DFT results

crystal; space group; system; functional; remark; result
amorphous SiO2 with 4.1×10¹⁴ OH/cm²; -; "reaction [C8H11O2Si]* + Mo(CO)6 → [C8H11O2Si]Mo(CO)5* + CO at a full inhibitor layer of trimethoxy(phenyl)silane (bound by SiPh(OMe)3 + H* → SiC8H11O2* + CH4O; 2.1 per nm²), less one molecule per cell,, 1.45 nm² supercell"; optB88-vdW//r²SCAN+rVV10; "not checked against measurements; one patch of a glass that a learned potential made; the reference layer relaxed to a lower form; the slab has a lower form"; "transition-state energy (relative to the separated reactants) 0.72 eV; activation barrier (from the adsorbed state) 1.68 eV; reaction energy (from the separated reactants to the adsorbed products) 0.19 eV; reaction energy (from the separated reactants to the separated products) 0.45 eV"
bcc Mo(110)/N/bcc Mo(110) junction with 12.5 N atoms per nm²; -; listed in order from bottom to top, close-packed rows aligned in plane; LAK + Landauer transport; "the same calculation in r2SCAN missed its lab check on sharp joins of pure metals; an idealized interface"; "specific resistance 1.35 fΩ m²; mean electron reflection probability 60.1 %; Landauer conductance per area 0.4452 ×10¹⁵ S/m²"
Cu(CF3C(O)CC(CF3)O)(vtms) adsorbed on Al-terminated θ-CuAl2(001); -; vtms: vinyltrimethylsilane, SiC5H12; optB88-vdW//rev-vdW-DF2; the same calculation in rev-vdW-DF2 missed its lab check; formation energy (against Cu(s), CH4(g), SiH4(g), H2O(g), HF(g) and H2(g)) 9.22 eV
gaseous Ag(dmamp); -; dmamp: 1-dimethylamino-2-methyl-2-propoxo; PBE0-D3(BJ); -; "Ag-O distance (centre to ligand) 2.101 Å; Ag-N distance (centre to ligand) 2.443 Å; intrinsic atomic orbital charge on the central Ag 0.62 e; Bader charge on the central Ag 0.56 e"
ISF on (111) in a chemically disordered fcc Au0.917Pt0.083 alloy; -; no solute enrichment or depletion; r²SCAN; rough; expansion normal to the fault 0.05 Å
MgO; Fm-3m; interstitial Ga (Ga_i) diffusion, path: the lowest for long-range travel, charge +1; HSE; "a rival form or path lies close; not checked against measurements"; "lowest principal value of the saddle's elastic dipole less the ground state's orientation average (positive if it expands the crystal) -7.5 eV; middle principal value of the saddle's elastic dipole less the ground state's orientation average (positive if it expands the crystal) 3.3 eV; highest principal value of the saddle's elastic dipole less the ground state's orientation average (positive if it expands the crystal) 13.7 eV"
low-density non-crystalline InGaZnO4 (mass density 5.24 g/cm³); -; "In atom (bonded to 5 O; 3.43 Å from the defect) at an O vacancy (charge 0; the missing O was bonded to 2 In and 1 Ga; nearest metals In at 1.7 Å, In at 1.8 Å, Ga at 2.2 Å, Ga at 2.9 Å and In at 3.4 Å)"; r²SCAN; "not checked against measurements; a learned potential made the glass; with the core hole its sign may differ"; "initial-state In 1s binding-energy shift (relative to its element's mean in the defect-free film) 0.27 eV; initial-state In 1s binding-energy shift (relative to the same atom without the defect) -0.10 eV"
C(CH2CH3)CH2CH2CH2CH ring adsorbed on Ni(111); -; -; optB88-vdW//rev-vdW-DF2; the same calculation in rev-vdW-DF2 missed its lab check on binding energies; "harmonic free energy of adsorption at 10 Pa (200 °C) 0.24 eV; harmonic free energy of adsorption at 10 Pa (300 °C) 0.53 eV; harmonic free energy of adsorption at 10 Pa (400 °C) 0.80 eV"
gas-phase ion-pair formation e⁻ + ZrCp2Me → ZrCp2⁺ + CH3⁻ + e⁻; -; -; ωB97M-V//ωB97X-D3(BJ); not checked against measurements; thermochemical threshold energy at 0 K 8.10 eV
amorphous InGaO_x (In/Ga = 1/1); -; "O atom (bonded to 2 In and 1 Ga; to 1 In and 2 Ga without the defect; 3.35 Å from the defect) at an O vacancy (charge +2; the missing O was bonded to 1 In and 2 Ga; nearest metals In at 2.1 Å, Ga at 2.2 Å, Ga at 2.3 Å, Ga at 2.7 Å and Ga at 3.2 Å)"; r²SCAN; "not checked against measurements; a learned potential made the glass; includes a lasting rearrangement of the glass; without the cell's charged background, about 0.2 eV higher per unit of positive charge; with the core hole its sign may differ"; "initial-state O 1s binding-energy shift (relative to its element's mean in the defect-free film) -0.41 eV; initial-state O 1s binding-energy shift (relative to the same atom without the defect) -0.42 eV"
V_O defect in the interface region of a-ZrO2 on a-Al2O3; -; a-ZrO2 side, 1.7 Å from interface 2, local coordination 1 Al + 2 Zr; HSE; "one site in one model; the glass itself may hold the carrier; includes a wider rearrangement of the stack; the carrier is trapped on other atoms nearby; not converged with the cell's size; this method missed its lab check; includes rebonding"; "vertical level above valence band of amorphous ZrO2 (charge 0 to +1) 2.09 eV; relaxation energy after the vertical transition (charge 0 to +1) 2.80 eV; mass-weighted displacement ΔQ between the charge states (+1/0) 24.7 amu^½ Å"
amorphous Al2O3 with 7.2×10¹⁴ OH/cm²; -; "reaction O-H* + MoO2Cl2 → O-MoO2Cl* + HCl at a full inhibitor layer of butanoic acid (bound by nPrCOOH + OH* → C4H7O2* + H2O; 4.5 per nm²), 1.11 nm² supercell"; r²SCAN+rVV10; "not checked against measurements; from a constrained structure, not a true saddle; one patch of a glass that a learned potential made; the constraint may raise the top; the slab has a lower form; the true top may be higher"; "transition-state energy (relative to the separated reactants) 1.69 eV; activation barrier (from the adsorbed state) 2.16 eV"
CH2NH2 adsorbed at the Ni-terminated (100) face of δ-Ni2Si, with axes b < a < c; -; -; rev-vdW-DF2; -; "shortest bond from adsorbate C to surface Ni 1.98 Å; shortest bond from adsorbate N to surface Ni 2.01 Å; C-H bond length within the adsorbate 1.10 Å; C-N bond length within the adsorbate 1.50 Å; longest N-H bond length within the adsorbate 1.03 Å"
H2 adsorbed on Ru(0001) precovered with 7.9 H per nm²; -; 1.02 nm² cell; RPBE//rev-vdW-DF2; the same calculation in rev-vdW-DF2 missed its lab check on clean surfaces; adsorption energy (negative if bound) -0.28 eV
amorphous GaZnO_x (Ga/Zn = 5/1); -; "Ga atom (neighbours O at 1.83, 1.87 and 1.89 Å; nearest metal Ga at 2.63 Å; 1.85 Å from the defect) with the most spin in its sphere at an O vacancy holding one H (charge 0; as H on metal; the missing O was bonded to 3 Ga; nearest metals Ga at 1.7 Å, Ga at 1.9 Å, Ga at 2.1 Å, Ga at 3.4 Å and Ga at 3.5 Å)"; r²SCAN; "not checked against measurements; a learned potential made the glass; it may ionize in a larger cell; this method's Ga and In couplings were 30 to 70% too small in two measured radicals; the isotropic part lacks core polarization; this form is never the stable one in HSE06"; "isotropic ⁶⁹Ga hyperfine coupling 1661 MHz; principal ⁶⁹Ga hyperfine value (smallest in size) 1613 MHz; principal ⁶⁹Ga hyperfine value (middle in size) 1615 MHz; principal ⁶⁹Ga hyperfine value (largest in size) 1755 MHz"
two-atom system of uncharged Co and Rb in free space; -; lowest state found, E(AB) − E(A) − E(B); scalar-relativistic PBE0; not checked against measurements; "interaction energy (2 Å apart) 1.099 eV; interaction energy (2.2 Å apart) 0.169 eV; interaction energy (2.4 Å apart) -0.394 eV"
Si(001)-2×1 with adsorbed H on all spectator sites; -; band of the symmetric Si-H stretch of SiH3 bonded to Si (one mode per cell) at the reacting site after the step Si2H6(g) → Si2H5* + H* (at the two atoms of one dimer (bare Si and bare Ge)), cell area 2.4 nm²; r²SCAN+rVV10; the product may have lower forms; "harmonic wavenumber 2199 cm-1; anharmonic wavenumber (Morse estimate) 2122 cm-1; harmonic wavenumber with D in place of H 1566 cm-1"
amorphous In-Ga-Zn oxide (In:Ga:Zn = 5:1:3); -; "Ga atom (with a share of the trapped electrons; neighbours O at 1.86, 1.91 and 1.94 Å; nearest metal Zn at 2.38 Å; 1.71 Å from the defect) at an O vacancy (charge 0; the missing O was bonded to 2 In, 1 Ga and 1 Zn; nearest metals Ga at 1.7 Å, Zn at 1.7 Å, In at 2.5 Å, In at 3.0 Å and Ga at 3.5 Å)"; r²SCAN ΔSCF; "not checked against measurements; a learned potential made the glass"; core-level Ga 2p binding-energy shift (relative to its element's mean in the defect-free film) -0.78 eV
clean W(110); -; "C atom (in C4H4; bonded to H and 2 C, and to 2 W of the surface) of reacted thiophene (split into C4H4 (on W) and S (on W)), adsorbate coverage of 0.88 per nm²"; r²SCAN+rVV10; other products may be lower; "bond length C-H 1.09 Å; bond length C-C 1.44 Å; shortest bond length C-W (to the surface) 2.63 Å; longest bond length C-W (to the surface) 2.65 Å; height above the adsorbate-free surface's top heavy atom 2.3 Å"
AlRu; Pm-3m; freestanding NW (wire axis ∥ [111], D = 0.81 nm), longitudinal transport at 300 K, one 20-atom Al10Ru10 unit per period; PBEsol on rescaled r²SCAN geometries; "not checked against measurements; functionals differ widely on its moments"; "ballistic conductance (Fermi level shifted by -0.2 eV) 3.29 G₀; ballistic conductance (Fermi level shifted by -0.1 eV) 2.33 G₀; ballistic conductance (Fermi level shifted by +0.1 eV) 4.19 G₀; ballistic conductance (Fermi level shifted by +0.2 eV) 2.66 G₀"
gas-phase dissociative electron attachment e⁻ + ZrCpBr → ZrBr + Cp⁻; -; -; r²SCAN-D4//ωB97X-D3(BJ); "not checked against measurements; a ground state's spin is unsure"; thermochemical threshold energy at 0 K 3.07 eV
OH/NH-terminated β-Si3N4(0001) (6.0 and 6.0 nm⁻², respectively); -; ordered monolayer of the silanetriol C12H28O3Si (O-H* + R-Si(OH)3 → O-Si(OH)2R* + H2O, R = dodecyl), areal density 2 nm⁻², 1-molecule supercell; BEEF-vdW on rev-vdW-DF2 geometries; "not checked against measurements; the silanes aren't cross-linked"; reaction energy per molecule (from the uncoated surface and the gas, negative if favourable) -1.34 eV
amorphous indium gallium zinc oxide with an atomic ratio of In:Ga:Zn = 10:1:1; -; "O atom (of a hydroxyl; neighbours In at 2.15 Å (which has 6 O), In at 2.27 Å (5 O), In at 2.48 Å (6 O); H at 0.969 Å; 0.97 Å from the defect) at interstitial H (charge -1; as a hydroxyl; nearest metals In at 2.6 Å, Ga at 2.7 Å, In at 2.7 Å, In at 2.7 Å and In at 2.8 Å)"; r²SCAN; "not checked against measurements; a learned potential made the glass; it may ionize in a larger cell; metals trap two of the electrons, and in HSE06 such forms are almost never as stable as charge +1; without the cell's charged background, about 0.2 eV higher per unit of positive charge; with the core hole its sign may differ"; "initial-state O 1s binding-energy shift (relative to its element's mean in the defect-free film) 0.91 eV; initial-state O 1s binding-energy shift (relative to the same atom without the defect) 0.75 eV"
gas-phase dissociative ionization e⁻ + C5F10O → i-C3F7 + CF3CO⁺ + 2 e⁻; -; parent molecule: perfluoro(3-methyl-2-butanone); r²SCAN-D4//ωB97X-D3(BJ); -; thermochemical threshold energy at 0 K 11.76 eV